Calculated properties

At the r2SCAN+rVV10 level, the etch step *RhCl + *Cl → RhCl2(g) (the Rh is an adatom, and takes Cl from the terrace) on Rh(111) with 6.0 Cl per nm² on its terrace (0.99 nm² cell) (remark: not checked against measurements; its electronic state is in doubt; other bonds change too; r2SCAN+rVV10's magnetism here may be an artefact; the open-shell product is less sure) shows a desorption energy of the gaseous reaction product of 3.21 eV.

At the ωB97M-V//r2SCAN+rVV10 level, the reaction N-H* + Hf(NEtMe)4 → N-Hf(NEtMe)3* + HNEtMe (first ligand exchange) on β-Si3N4(0001) with 6.0 NH2 and 6.0 NH per nm² (1.50 nm² cell) (remark: not checked against measurements; includes a rearrangement after desorption) shows an energy cost of desorbing the gaseous product from the surface of -0.01 eV.

According to ωB97M-V//r2SCAN+rVV10, the ligand transfer F* + Hhfac → hfac* + HF, which hands hfac to a top Hf atom (originally bonded to 5 F and 3 O) on F-covered monoclinic HfO2(-111), 18.3 F atoms/nm² (1.31 nm² cell) (remark: not checked against measurements; includes a rearrangement after desorption; the starting site has a lower form; the surface is metastable, as it has a lower form) has a desorption energy of the gaseous reaction product of -0.02 eV.

At the r2SCAN+rVV10 level, the etch step (*Ge)GeF3 + HF(g) → *GeH + GeF4(g) (HF breaking the last Ge-Ge back bond; once the site has reacted with 2 HF) on Ge(111) surface with each topmost Ge atom bonded to one H atom (1.25 nm² cell) (remark: not checked against measurements; a better way to the gas may need less; may include the relief of strain in an etched pit; other bonds change too; the product probably lies well above its usual form) shows an energy required to desorb the volatile reaction product of 0.35 eV.

According to HSE06-D3(BJ)//r2SCAN+rVV10, the reaction AsH3(g) + Cl* → AsH2* + HCl(g) (exchange with a surface group; the two bonds swap partners) at a surface Ge atom next to Ge on Cl-covered Si(001)-2×1 (2.36 nm² cell) (remark: not checked against measurements; includes a rearrangement after desorption) has an energy cost of desorbing the gaseous product from the surface of -0.17 eV.

According to HSE06-D3(BJ)//r2SCAN+rVV10 with a ωB97M-V cluster correction, the etch step (*O)3Si(OH) + H2O(g) + NH3(g) → (*O)2Si(OH)2 + *OH + NH3(g) (H2O breaking the Si-O back bond, with NH3 as the proton's relay) on α-cristobalite SiO2(101) surface with 4.9 single silanols/nm² (1.63 nm² cell) (remark: not checked against measurements; a better way to the gas may need less) has an energy required to desorb the volatile reaction product of 0.57 eV.

According to HSE06-D3(BJ)//r2SCAN+rVV10 with a CCSD(T) cluster correction, the reaction Si-H* + MoO2Cl2 → Si-MoO2Cl* + HCl (ligand exchange on a hydrogen-ended surface) on dimerized Si(100)-(2×1), θ(H) = 1 ML, one H on every dimer atom (1.18 nm² cell) (remark: not checked against measurements) has an energy cost of desorbing the gaseous product from the surface of 0.23 eV.

At the r2SCAN+rVV10 level, the etch step *RuF3 + *F → RuF4(g) (the Ru is an adatom, and takes F from the terrace) on Ru(0001) whose terrace holds 8.9 F atoms per nm² (1.01 nm² cell) (remark: not checked against measurements; the open-shell product is less sure; the path was followed in a higher electronic state) shows a desorption energy of the gaseous reaction product of 3.48 eV.

At the r2SCAN+rVV10 level, the etch step *Ga + *OH + HF(g) → *Ga-F + H2O(g) (HF turning OH into H2O) on hydroxylated β-Ga2O3(010), with 5.8 terminal OH and 5.8 bridging OH per nm² (1.37 nm² cell) (remark: not checked against measurements; a better way to the gas may need less) shows an energy required to desorb the volatile reaction product of 1.21 eV.

At the rev-vdW-DF2//r2SCAN+rVV10 level, the etch step *Ti + *NH2 + HF(g) → *Ti-F + NH3(g) (HF turning NH2 into NH3; once the site has reacted with 1 HF) on TiN(111), with a full layer of NH in the places of the next N (0.93 nm² cell) (remark: not checked against measurements; a better way to the gas may need less) shows a desorption energy of the gaseous reaction product of 0.97 eV.

At the RPBE//r2SCAN+rVV10 level, the etch step *NbOCl2 + *Cl → NbOCl3(g) (the Nb is an adatom, and takes Cl from the terrace) on Nb(110) whose terrace holds 4.9 Cl atoms per nm² (1.23 nm² cell) (remark: not checked against measurements) shows a desorption energy of the gaseous reaction product of 2.11 eV.

At the HSE06-D3(BJ)//r2SCAN+rVV10 level, the etch step *Ti + *OH + HF(g) → *Ti-F + H2O(g) (HF turning OH into H2O; once the site has reacted with 1 HF) on bare anatase TiO2(101) surface (1.16 nm² cell) (remark: not checked against measurements; a better way to the gas may need less) shows a desorption energy of the gaseous reaction product of 0.90 eV.

According to HSE06-D3(BJ)//r2SCAN+rVV10, the reaction O-H* + (O)2Zr(NMe2)2* → (O)3Zr(NMe2)* + HNMe2 (later ligand exchange; following O-H* + Zr(NMe2)4 → O-Zr(NMe2)3* + HNMe2 and then O-H* + O-Zr(NMe2)3* → (O)2Zr(NMe2)2* + HNMe2; the grafted Zr is bonded to four O of the surface) on hydroxylated ZrO2 (monoclinic) (-111), 4.5 bridging OH/nm^2 (1.33 nm² cell) (remark: not checked against measurements; may be largely strain) has an energy cost of desorbing the gaseous product from the surface of 1.65 eV.

At the RPBE//r2SCAN+rVV10 level, the etch step (*N)2(*NCl)GaCl → the surface without it + GaCl(g) (GaCl leaving; once the site has reacted with 1 Cl2) on bare GaN(10-10) (0.99 nm² cell) (remark: not checked against measurements; the product is barely a minimum) shows an energy required to desorb the volatile reaction product of 2.00 eV.

According to RPBE//r2SCAN+rVV10, the reaction O-H* + SiMe3(NMe2) → O-SiMe3* + HNMe2 (first ligand exchange) on hydroxyl-covered α-Al2O3(0001) surface bearing 15.3 bridging OH groups nm⁻² (1.37 nm² cell) (remark: not checked against measurements; includes a rearrangement after desorption; the by-product is still bonded) has an energy cost of desorbing the gaseous product from the surface of -2.70 eV.

At the r2SCAN+rVV10 level, the etch step *MoF3 + *F → MoF4(g) (the Mo is an adatom, and takes F from the terrace) on Mo(110) with 0.9 F per nm² on its terrace (1.12 nm² cell) (remark: not checked against measurements; the open-shell product is less sure; the path was followed in a higher electronic state) shows a desorption energy of the gaseous reaction product of 4.18 eV.

According to rev-vdW-DF2//r2SCAN+rVV10, the etch step *Al + *NH2 + HF(g) → *Al-F + NH3(g) (HF turning NH2 into NH3) on AlN(0001) (top-layer Al sites: 75% Al-NH2, 25% Al-NH3) (1.00 nm² cell) (remark: not checked against measurements; includes a rearrangement after desorption; the polar slab has an unscreened field) has an energy required to desorb the volatile reaction product of -1.27 eV.

At the RPBE//r2SCAN+rVV10 level, the reaction O-Hf(C5H5)(NMe2)2* + H2O → O-Hf(C5H5)(NMe2)(OH)* + HNMe2 (co-reactant's ligand exchange; following O-H* + HfCp(NMe2)3 → O-Hf(C5H5)(NMe2)2* + HNMe2; the grafted Hf is bonded to one O and one OH of the surface) on hydroxylated hexagonal La2O3(0001), with 10.0 OH per nm² (1.20 nm² cell) (remark: not checked against measurements; includes a rearrangement after desorption; other bonds change too) shows an energy cost of desorbing the gaseous product from the surface of -1.55 eV.

At the HSE06-D3(BJ)//r2SCAN+rVV10 level, the ligand transfer F* + Hhfac → hfac* + HF, which hands hfac to a top La atom (originally bonded to 9 F) on (0001) facet of LaF3 (1.33 nm² cell) (remark: not checked against measurements; includes a rearrangement after desorption) shows a desorption energy of the gaseous reaction product of -0.08 eV.

At the rev-vdW-DF2//r2SCAN+rVV10 level, the reaction H* + H* → H2(g) (recombinative desorption) at neighbouring atoms of two dimers in one row (Si-H and Si-H) on otherwise bare Si(001)-(2×1) with one As atom immediately beneath the site (2.36 nm² cell) (remark: not checked against measurements; a bare dimer is flat rather than buckled in some state; includes a rearrangement after desorption) shows an energy cost of desorbing the gaseous product from the surface of -0.53 eV.

At the HSE06-D3(BJ)//r2SCAN+rVV10 level, the etch step *Ti + *OH + HCl(g) → *Ti-Cl + H2O(g) (HCl turning OH into H2O, with its Cl going to Ti; once the site has reacted with 1 HCl) on bare TiO2-terminated tetragonal SrTiO3(001) (1.21 nm² cell) (remark: not checked against measurements; a better way to the gas may need less) shows a desorption energy of the gaseous reaction product of 1.23 eV.

At the r2SCAN+rVV10 level, the etch step *WCl5 + *Cl → WCl6(g) (the W is an adatom, and takes Cl from the terrace) on W(110) whose terrace holds 0.9 Cl atoms per nm² (1.13 nm² cell) (remark: not checked against measurements) shows a desorption energy of the gas-phase product from its most stable adsorbed configuration found of 3.82 eV.

At the r2SCAN+rVV10 level, the etch step *ReBr2 + *Br → ReBr3(g) (the Re is an adatom, and takes Br from the terrace) on Re(0001) with 1.0 Br per nm² on its terrace (1.05 nm² cell) (remark: not checked against measurements; the open-shell product is less sure) shows a desorption energy of the gaseous reaction product of 5.72 eV and a desorption energy of the gas-phase product from its most stable adsorbed configuration found of 5.96 eV.

At the HSE06-D3(BJ)//r2SCAN+rVV10 level, the etch step *OH + *OH → *O + H2O(g) (H2O forming from OH and a neighbouring OH; once the site has reacted with 2 HBr) on bare MgO(100) (1.41 nm² cell) (remark: not checked against measurements) shows an energy required to desorb the volatile reaction product of 1.17 eV.